Computed values

polar o-ZrO2 with 6.25% of the cations replaced by Sn, on a (001) polar-phase template at -2% epitaxial strain, in its own energetically favored orientation, one Zr30Sn2O64 quasirandom configuration / r2SCAN+rVV10 / effective coordination of Sn atoms: 6.3 / average first-shell bond length of Sn: 2.108 angstrom / effective coordination of Zr atoms: 6.7 / average first-shell bond length of Zr: 2.145 angstrom / effective coordination of O atoms: 3.4 / average first-shell bond length of O: 2.141 angstrom